Calculated properties

Crystal; Case; Theory; Remark; Ti–O distance (attacked atom to leaving atom) [angstrom]; r(Ti_attacked–F_molecule) [angstrom]; d(F_molecule–H_transferred) [angstrom]; Interatomic distance between the departing O and the migrating H [angstrom]
a-TiO2; reaction Ti-O + HF → Ti-F + H-O of one molecule with one Ti-O bond, at one 1.78 Å bond picked for a low transition state, with the attacked Ti bonded to 5 O, and the leaving O to 2 Ti at an angle of 131° to the bond, in the product; r2SCAN+rVV10; "a learned potential made the glass; other bonds change too; the attacked bond doesn't fully break"; 1.96; 1.92; 3.24; 0.98